Simulation summary

At the r²SCAN level, Hf4InAsN2 in #187 shows an imaginary dielectric function ε2 (interband only) at 0.5 eV of 49, an imaginary dielectric function ε2 (interband only) at 0.75 eV of 40, an imaginary dielectric function ε2 (interband only) at 1 eV of 35, an imaginary dielectric function ε2 (interband only) at 1.25 eV of 30, an imaginary dielectric function ε2 (interband only) at 1.5 eV of 28 and an imaginary dielectric function ε2 (interband only) at 2 eV of 20.
According to r²SCAN, HfSe in P63/mmc has an imaginary dielectric function ε2 (interband only) at 0.5 eV of 37, an imaginary dielectric function ε2 (interband only) at 0.75 eV of 36, an imaginary dielectric function ε2 (interband only) at 1 eV of 33, an imaginary dielectric function ε2 (interband only) at 1.25 eV of 26, an imaginary dielectric function ε2 (interband only) at 1.5 eV of 22 and an imaginary dielectric function ε2 (interband only) at 2 eV of 17.
At the r²SCAN level, Ba2MgAg2 in #12 shows an imaginary dielectric function ε2 (interband only) at 3 eV of 4.4 and an imaginary dielectric function ε2 (interband only) at 5 eV of 3.0.
According to r²SCAN, Hf3NiRhPdAl3 in P-6 has an imaginary dielectric function ε2 (interband only) at 0.5 eV of 15, an imaginary dielectric function ε2 (interband only) at 0.75 eV of 13, an imaginary dielectric function ε2 (interband only) at 1 eV of 39, an imaginary dielectric function ε2 (interband only) at 1.25 eV of 40, an imaginary dielectric function ε2 (interband only) at 1.5 eV of 28 and an imaginary dielectric function ε2 (interband only) at 2 eV of 24.
At the r²SCAN level, TiNiCu in #62 shows an imaginary dielectric function ε2 (interband only) at 3 eV of 25 and an imaginary dielectric function ε2 (interband only) at 5 eV of 9.4.
At the r²SCAN level, NdRh4B4 in P42/nmc shows an imaginary dielectric function ε2 (interband only) at 0.5 eV of 52, an imaginary dielectric function ε2 (interband only) at 0.75 eV of 38, an imaginary dielectric function ε2 (interband only) at 1 eV of 27, an imaginary dielectric function ε2 (interband only) at 1.25 eV of 31, an imaginary dielectric function ε2 (interband only) at 1.5 eV of 28 and an imaginary dielectric function ε2 (interband only) at 2 eV of 19.
According to r²SCAN, Mg4Zn5 in #139 has an imaginary dielectric function ε2 (interband only) at 0.5 eV of 143, an imaginary dielectric function ε2 (interband only) at 0.75 eV of 95, an imaginary dielectric function ε2 (interband only) at 1 eV of 61, an imaginary dielectric function ε2 (interband only) at 1.25 eV of 34, an imaginary dielectric function ε2 (interband only) at 1.5 eV of 25 and an imaginary dielectric function ε2 (interband only) at 2 eV of 19.
According to r²SCAN, Mg4AgIn3 in P4/mmm has an imaginary dielectric function ε2 (interband only) at 0.5 eV of 94, an imaginary dielectric function ε2 (interband only) at 0.75 eV of 60, an imaginary dielectric function ε2 (interband only) at 1 eV of 47, an imaginary dielectric function ε2 (interband only) at 1.25 eV of 40, an imaginary dielectric function ε2 (interband only) at 1.5 eV of 26 and an imaginary dielectric function ε2 (interband only) at 2 eV of 12.
At the r²SCAN level, La2Zn7Ga in #115 shows an imaginary dielectric function ε2 (interband only) at 0.5 eV of 69, an imaginary dielectric function ε2 (interband only) at 0.75 eV of 41, an imaginary dielectric function ε2 (interband only) at 1 eV of 27, an imaginary dielectric function ε2 (interband only) at 1.25 eV of 25, an imaginary dielectric function ε2 (interband only) at 1.5 eV of 20 and an imaginary dielectric function ε2 (interband only) at 2 eV of 18.
According to r²SCAN, PtSn in Pnma has an imaginary dielectric function ε2 (interband only) at 3 eV of 13 and an imaginary dielectric function ε2 (interband only) at 5 eV of 9.3.
According to r2SCAN+rVV10, Cu3WTe4 in P-43m has an imaginary dielectric function ε2 (interband only) at 0.5 eV of 14, an imaginary dielectric function ε2 (interband only) at 0.75 eV of 5.5, an imaginary dielectric function ε2 (interband only) at 1 eV of 1.8, an imaginary dielectric function ε2 (interband only) at 1.25 eV of 0.02, an imaginary dielectric function ε2 (interband only) at 1.5 eV of 0.33 and an imaginary dielectric function ε2 (interband only) at 2 eV of 14.
According to r²SCAN, Ca4AgAu3 in #139 has an imaginary dielectric function ε2 (interband only) at 0.5 eV of 16, an imaginary dielectric function ε2 (interband only) at 0.75 eV of 4.8, an imaginary dielectric function ε2 (interband only) at 1 eV of 3.0, an imaginary dielectric function ε2 (interband only) at 1.25 eV of 2.4, an imaginary dielectric function ε2 (interband only) at 1.5 eV of 3.6 and an imaginary dielectric function ε2 (interband only) at 2 eV of 7.4.
According to r2SCAN+rVV10, La2Co in C2/m has an imaginary dielectric function ε2 (interband only) at 3 eV of 15 and an imaginary dielectric function ε2 (interband only) at 5 eV of 5.4.
At the r2SCAN+rVV10 level, Sr2Sn2Bi in #65 shows an imaginary dielectric function ε2 (interband only) at 0.5 eV of 18, an imaginary dielectric function ε2 (interband only) at 0.75 eV of 16, an imaginary dielectric function ε2 (interband only) at 1 eV of 16, an imaginary dielectric function ε2 (interband only) at 1.25 eV of 13, an imaginary dielectric function ε2 (interband only) at 1.5 eV of 12 and an imaginary dielectric function ε2 (interband only) at 2 eV of 17.
According to r²SCAN, NdAu2In4 in #62 has an imaginary dielectric function ε2 (interband only) at 3 eV of 17 and an imaginary dielectric function ε2 (interband only) at 5 eV of 4.5.
At the r²SCAN level, Sr2PdSn in #38 shows an imaginary dielectric function ε2 (interband only) at 3 eV of 7.0 and an imaginary dielectric function ε2 (interband only) at 5 eV of 4.8.